Computed values

According to PET-OMat-S (machine-learned potential), SrMgAg2In2 (P-3m1) ((0001) in-plane biaxial strain of +1%, no out-of-plane cell relaxation) has a strain-induced change in total energy of 2.009 meV per atom and a half-trace of the in-plane stress tensor (compression negative) of 1.230 GPa.

At the PET-OMat-S (machine-learned potential) level, TaNb2Mo8 (C2/m) (+2% biaxial strain in the (001) plane) shows a V/N of 16.7 Å³/atom.

According to r2SCAN, Fe5CoNi6 (Immm) has a density of 8.633 g cm⁻³, an average nearest-neighbour interatomic distance of 2.483 Å, a cell length a of 3.526 Å, a b-axis length of 7.094 Å, a lattice parameter c of 10.62 Å and an average distance from the Ni site to its 12 nearest neighbors of 2.501 Å.

According to HSE06, MgPbP2 (I-42d) (+1.6% strain applied along the [001] axis) has a cell length a of 5.918 Å, a lattice parameter c of 12.02 Å, a density of 4.629 g cm⁻³, an average nearest-neighbour interatomic distance of 2.562 Å, a minimum first-shell distance around Pb of 2.604 Å and a d_max from Pb to its first coordination shell of 2.604 Å.